HCOOH* on Mo(111); RPBE//rev-vdW-DF2 (remark: the same calculation in rev-vdW-DF2 missed its lab check on binding energies); harmonic free energy of adsorption at 10 Pa (200 °C) 0.34 eV; harmonic free energy of adsorption at 10 Pa (300 °C) 0.60 eV; harmonic free energy of adsorption at 10 Pa (400 °C) 0.86 eV
AlH3* on Ru(0001); rev-vdW-DF2 (remark: this method missed its lab check on binding energies); harmonic free energy of adsorption at 10 Pa (200 °C) -2.49 eV; harmonic free energy of adsorption at 10 Pa (300 °C) -2.25 eV; harmonic free energy of adsorption at 10 Pa (400 °C) -2.01 eV